DFT results

monoclinic HfO2, F–N defect pair (F_i–N_O), charge -1, spin 1/2, on the O site with 3 Hf at a mean 2.08 Å, about C1 symmetry, nucleus: Hf with 7 O at 2.05 to 2.31 Å and 1 F at 2.20 Å, 4.19 Å from the atom with the most spin by PBEsol on HSE06 geometries (remark: this charge is never the stable one; the isotropic part lacks core polarization) => isotropic hyperfine coupling constant of ¹⁷⁷Hf 6.53 MHz, axial hyperfine constant b of hafnium-177 with A∥ = a + 2b 1.00 MHz